Calculations on RbInTe2 in I4/mcm with HSE06 yield a lattice thermal conductivity along a at 300 K by the Boltzmann equation in HSE06 of 0.48 W/(m K), a lattice thermal conductivity along b at 300 K by the Boltzmann equation in HSE06 of 0.48 W/(m K), a lattice thermal conductivity along c at 300 K by the Boltzmann equation in HSE06 of 1.87 W/(m K), a free path beyond which half of the heat is carried at 300 K by the Boltzmann equation in HSE06 of 7.9 nm, a mean lattice thermal conductivity with one isotope of each element at 300 K by the Boltzmann equation in HSE06 of 0.95 W/(m K) and a share of the heat-carrying phonons' scattering that is by four-phonon collisions at 300 K by the Boltzmann equation in HSE06 of 20.1 %. Calculations on trirutile-type MgO₆Ta₂ with HSE06 yield a lattice thermal conductivity along a at 300 K by the Boltzmann equation in HSE06 of 6.86 W/(m K), a lattice thermal conductivity along b at 300 K by the Boltzmann equation in HSE06 of 6.86 W/(m K), a lattice thermal conductivity along c at 300 K by the Boltzmann equation in HSE06 of 6.19 W/(m K), a free path beyond which half of the heat is carried at 300 K by the Boltzmann equation in HSE06 of 22.5 nm, a mean lattice thermal conductivity with one isotope of each element at 300 K by the Boltzmann equation in HSE06 of 6.66 W/(m K) and a share of the heat-carrying phonons' scattering that is by four-phonon collisions at 300 K by the Boltzmann equation in HSE06 of 12.3 %. Calculations on LiYSiO4 in P21/c with HSE06 yield a lattice thermal conductivity along a at 300 K by the Boltzmann equation in HSE06 of 7.77 W/(m K), a lattice thermal conductivity along b at 300 K by the Boltzmann equation in HSE06 of 6.53 W/(m K), a lattice thermal conductivity along c at 300 K by the Boltzmann equation in HSE06 of 5.62 W/(m K), a free path beyond which half of the heat is carried at 300 K by the Boltzmann equation in HSE06 of 40.0 nm, a mean lattice thermal conductivity with one isotope of each element at 300 K by the Boltzmann equation in HSE06 of 6.53 W/(m K) and a share of the heat-carrying phonons' scattering that is by four-phonon collisions at 300 K by the Boltzmann equation in HSE06 of 4.0 %. With HSE06, we obtain for beta-GaNaO₂ a lattice thermal conductivity along a at 300 K by the Boltzmann equation in HSE06 of 8.76 W/(m K), a lattice thermal conductivity along b at 300 K by the Boltzmann equation in HSE06 of 10.79 W/(m K), a lattice thermal conductivity along c at 300 K by the Boltzmann equation in HSE06 of 10.29 W/(m K), a free path beyond which half of the heat is carried at 300 K by the Boltzmann equation in HSE06 of 55.5 nm, a mean lattice thermal conductivity with one isotope of each element at 300 K by the Boltzmann equation in HSE06 of 10.00 W/(m K) and a share of the heat-carrying phonons' scattering that is by four-phonon collisions at 300 K by the Boltzmann equation in HSE06 of 6.8 %.